Computed values

amorphous SiO2 with 4.1 Si-CH3 per nm², surface C atom (bonded to 3 H, and to C of the adsorbate; 1.8 Å below the adsorbate-free surface's top heavy atom) beside reacted benzaldehyde (turned into C8H9O (with CH3 from the slab, on Si)), coverage 0.69 per nm² by HSE06 ΔSCF on r2SCAN+rVV10 geometries (remark: its lab check passed, but had no case like this; one small patch, and a learned potential made the glass; other products may be lower) => C 1s XPS binding energy referred to the vacuum level of the surface before adsorption and calibrated to a single measured peak 289.14 eV